Calculated properties

formula & space group & case & theory & remark & result & experimental value \\
\hline
orthorhombic perovskite PZO & Pbam, orthorhombic & scandium substituting for zirconium & r²SCAN, against HSE06's band edges & - & defect's deepest level, from the nearer band edge 0.37 eV; defect's acceptor level, above the valence-band top 0.37 eV; defect's classical barrier to capture 1.88 eV; peak energy of the acceptor's emission 2.59 eV & - \\
chalcopyrite cadmium tin arsenide & I-42d, tetragonal & - & r²SCAN+rVV10 & - & density 5.65 g/cm³; energy above competing phases -52 meV/atom; cohesive energy 2.91 eV/atom; states at Fermi level 0.00 per eV per atom & density = 5.72 g/cm³ (chalcopyrite) \\
HfTaB2 & Pmmn, orthorhombic & - & r2SCAN meta-GGA & - & formation energy -0.81 eV per atom & - \\
MnGe2Se4 & Cm & - & r²SCAN+rVV10 & - & largest atomic moment 3.64 μB; magnetisation 0.00 T; size of the spin polarisation at Fermi level 0.00 %; lead of parallel spins over the best other order -4 meV per magnetic atom & - \\
Nb5Ni4P4 & I4/m, tetragonal & - & r2SCAN meta-GGA & - & bulk modulus 228 GPa & - \\
Zr3GeO8 & P-43m & - & r2SCAN meta-GGA & - & net magnetic moment 0.00 μB per atom & - \\
ordered Cd0.5Zn0.5Te0.25Se0.75 & C2, monoclinic & copper substituting for cadmium & the study of a defect (r²SCAN+rVV10, against HSE06's band edges, with one trapped carrier's self-interaction removed) & - & defect's formation energy in mid-gap, under the growth that favours it 0.48 eV; defect's formation energy in mid-gap on its cheapest site, under the growth that favours it 0.48 eV & - \\
Bi2In2Se5 & P-3m1, trigonal & neutral indium-site vacancy, μ_In at the In-rich limit & r²SCAN+rVV10 & - & formation energy 0.20 eV & - \\
In3PTe2Se & Pmn2_1, orthorhombic & - & r²SCAN+rVV10 & - & calculated band gap 0.00 eV & - \\
Y5Zn2Bi & I4/mcm & - & r²SCAN+rVV10 & - & elongation of the equilibrium shape 1; flatness of the equilibrium shape 1.11; share of the equilibrium shape on its main form of face 17 %; mean surface energy of the equilibrium shape 1.25 J/m²; formation energy of a 5 nm particle -0.258 eV per atom; sphericity of the equilibrium shape 0.97 & - \\
Mg4Rh7As6 & Im-3m, cubic & - & r2SCAN meta-GGA & - & shear modulus 70 GPa; Young's modulus 182 GPa & - \\
Tb11Ni4In9 & Cmmm, orthorhombic & - & r2SCAN meta-GGA & - & density 8.83 g/cm³; energy above competing phases -7 meV/atom; states at Fermi level 0.50 per eV per atom & - \\
HgGeTe(0001) & P3m1, trigonal & a different cut & r²SCAN+rVV10 & - & surface energy 0.47 J/m² & - \\
Y3C & Immm, orthorhombic & - & optB86b-vdW & - & barrier to sliding 13.96 meV/Å²; barrier to sliding, at the harder gap if there are two 13.96 meV/Å² & - \\
silicon monotelluride (SiTe) & Pnma, orthorhombic & - & r²SCAN+D4 & - & exfoliation energy 23.2 meV/Å²; depth of a free layer's highest filled level below the vacuum's 3.704 eV; net moment of a free layer 0 μB per nm²; calculated excess of a free layer's least direct gap over its band gap 0.05 eV; calculated excess of a free layer's band gap over the crystal's 0.34 eV & - \\
Nowotny–Juza lithium zinc phosphide & - & - & r²SCANh & - & calculated least direct gap 2.71 eV; density 3.69 g/cm³; energy above competing phases -133 meV/atom & - \\
Ge2TeSe & R-3m & - & HSE06 hybrid DFT & - & calculated least direct gap 0.48 eV; calculated band gap with spin-orbit coupling 0.36 eV & - \\
Cu2ZnGeTe2Se2 & C2 & - & r²SCAN+rVV10 & - & bulk modulus 64 GPa & - \\
TaV2C2 & R-3m, rhombohedral & dilute Cu dopant & r2SCAN meta-GGA & - & heat of solution of Cu 1.68 eV; heat of solution of Cu at saturation 1.68 eV; change of volume by one atom of Cu 7.0 Å³; excess of the heat at saturation over that from the element 0.00 eV & - \\
ordered NiGe0.125Si0.875 & P-1, triclinic & interstitial hydrogen atom & r2SCAN meta-GGA & - & binding energy of one added H atom -1.04 eV; volume that one added H atom takes up 3.2 Å³; change of the cell's net moment with one H atom added 0.00 μB & - \\
NZP-type CsHf2(PO4)3 & - & - & r2SCAN meta-GGA & - & density 4.86 g/cm³; energy above competing phases -44 meV/atom; cohesive energy 6.20 eV/atom & density = 4.93 g/cm³ (single crystal, X-ray density, X-ray diffraction) \\
Cu4Au3Zn & P4/mmm & - & r2SCAN meta-GGA & - & net magnetic moment 0.00 μB per atom & - \\
In5Ge(110) & Cmmm, orthorhombic & - & r2SCAN meta-GGA & perhaps lowered by a distortion & surface energy 0.39 J/m² & - \\
ScZr2N3 & P-3m1, trigonal & - & r²SCAN+rVV10 & - & mean surface energy of the equilibrium shape 1.82 J/m²; share of the equilibrium shape on its main form of face 99.4 %; flatness of the equilibrium shape 1; elongation of the equilibrium shape 1; sphericity of the equilibrium shape 0.81; formation energy of a 5 nm particle -1.924 eV per atom & - \\